Calculated properties

| Crystal | Symmetry | System | experimental value | Method | Result |
|---|---|---|---|---|---|
| eta-AuSn<sub>4</sub> | Ccce, orthorhombic | - | AuSn4 (phase not stated): formation enthalpy -9.25 kcal/mol (298.15 K) | r²SCAN+rVV10 | enthalpy of formation -0.01 eV per atom |
| RbBiGeS<sub>4</sub> | P2<sub>1</sub>/c, monoclinic | geometry: r2SCAN-rVV10 | - | B3LYP | calculated minimum direct energy gap 3.10 eV |